CoReSe4 [Cmmm] by PET-OMAD-S (machine-learned potential) => lowest optical phonon at the zone centre (negative if imaginary) 20.17 cm⁻¹
Rb2CsYF6 [Fm-3m] by DFT-LDA => volume 22.1 Å³ per atom
VSe (vanadium monoselenide) [P63/mmc] by HSE06 hybrid DFT (remark: not the ground state) => net magnetic moment 1.50 μB per atom
RbUO3Cl [P21/m], +1% uniaxial strain along [100] by HSE06 hybrid DFT => calculated smallest direct gap 3.836 eV
CoNi7Si2Ge2 [Pm], at a pressure of 15 GPa by TM => density of states within about 0.4 eV of the Fermi level 0.440 states/eV per atom
Ca2RuCuO6 [R3] by HLE16 => calculated band gap 0.00 eV
CaPd5 [F-43m], at the lattice parameters of SrPd5 by GGA-PBEsol => density of states within about 0.2 eV of the Fermi level 0.738 states/eV per atom
Y3Sc3Al2N8 [R3m], [1-100] axis strained uniaxially by -1.5% by HISS => calculated band gap 1.56 eV